With r2SCAN+rVV10, we obtain for RbCaBr3 [Pnma] a net magnetic moment μ of 0.00 Bohr magnetons per atom.